Compound, Symmetry, Case, Method, Surface energy [J/m²]
breyite (CaSiO3), P-1, "(100) surface, ending in O (out of CaO) over O, Ca (out of CaO) and SiO", r2SCAN, 0.8
Ho2Ni2In, Cmmm, "(001) surface, ending in half a plane of Ho over Ni2In", r2SCAN, 1.6
ErNiSn, Pnma, "(100) surface, ending in Er over NiSn", r2SCAN, 1.4
Ni4Au2Si7, C2/m, "(100) surface, ending in Au over Si", r2SCAN, 1.5
NbLiF6 (2-1-16), No. 148, "outermost layer half a plane of F, subsurface F, 2 F, LiNb, half a plane of F and F", r2SCAN, 0.2
Al2Ge2O7 (001), No. 14, "outermost layer half a plane of O, subsurface O", r2SCAN, 0.9
Mo3BaO10 (100), No. 14, "outermost layer 2 O, subsurface O", r2SCAN, 0.2
CoMg2H5 (101), No. 129, "outermost layer Mg2H3, subsurface 2 H", r2SCAN, 0.7
InAu2 (110), No. 139, "outermost layer InAu2, subsurface InAu2", r2SCAN, 0.5
Sc4BBi2 (001), No. 139, "outermost layer Sc, subsurface Bi", r2SCAN, 0.5
W2N (10-10), No. 194, "outermost layer W2N, subsurface W2N", r2SCAN, 3.0
Pb4Rb2O7 (01-1), No. 2, "outermost layer 2 Rb, subsurface O", r2SCAN, 0.6